Simulation summary

K2PtCl6-type rubidium hexachlorotitanate(IV) by r²SCAN+rVV10 -> B/G 1.87, vl 3.28 km/s, speed of sound (transverse waves) 1.84 km/s, average sound velocity 2.04 km/s, Debye temp. 204 K, κph,min 0.44 W/(m K)